Simulation summary

| Crystal | Symmetry | System | Theory | Result |
|---|---|---|---|---|
| Ba₄Zr₃TiO₁₂ | #107 | - | r²SCANh | energy of formation -3.56 eV per atom |
| Na2PtH2F8 | C2/m | - | HSE06 | calculated band gap 4.77 eV |
| In₂Se₅ | #12 | - | HSE06 | calculated least direct gap 1.77 eV; calculated band gap with spin-orbit coupling 1.51 eV |
| Li₂Cd₂O₃ | #12 | - | r²SCAN | bulk modulus 74 GPa |
| Ca₄Hg₃Sb | #229 | - | r²SCAN | volume 27.1 Å³ per atom |
| Cd₃TeS₂ | #36 | (110) surface plane | r²SCAN | ionization potential 6.08 eV |
| AgGaTeSe | #24 | - | the study of doping limits (r²SCAN+rVV10, against HSE06's band edges) | n-type doping limit below the conduction-band bottom 0.45 eV; p-type doping limit above the valence-band top -0.07 eV; lower doping limit -0.07 eV |
| La2NF | R-3m | - | r²SCAN | net moment 0.00 μB per atom |
| ilmenite-type manganese metagermanate | - | - | HSE06 (on a learned potential's structures, which DFT didn't relax again where its forces were small, with any size correction from that potential's own relaxations, and in HSE06's lattice) | migration barrier for interstitial H in all three directions, by HSE06 0.813 eV |
| MgRu₂Si | #63 | (010) surface plane | the study of adsorption in HSE06+D4 (starting from r²SCAN's structures) | adsorption energy of CO by HSE06+D4 -2.49 eV |
| Y₃Te₄ | #12 | - | r²SCAN+rVV10 | density 5.68 g/cm³; energy above competing phases -8 meV/atom; cohesive energy 4.97 eV/atom; states at Fermi level 0.31 per eV per atom |
| Ba₂₄Sr₁₁MgO₃₆ | #6 | (012) surface plane | r²SCAN | surface energy 0.60 J/m² |